DFT results

Task: estimate the r2SCAN meta-GGA result for a complex of a Ga-for-Si substitution and a B-for-C substitution (GaSi–BC) in 4H-silicon carbide (in its lowest form at each charge) (remark: not checked against measurements).
Answer: relaxation volume (charge 0) 8.7 Å³, slope of the formation energy with tensile biaxial strain in the (001) plane (charge 0) -172 meV/%, slope of the formation energy with tensile strain under uniaxial stress along [100] (charge 0, minimum over orientations) -148 meV/% and slope of the formation energy with tensile strain under uniaxial stress along [100] (charge 0, maximum over orientations) -29 meV/%